First-principles data

At the WC level, zinc-blende SiGe (remark: doubtful: it includes the strain energy of another functional's geometry) shows an energy difference ΔE with respect to the P4322 ordered configuration of 6.718 meV atom⁻¹.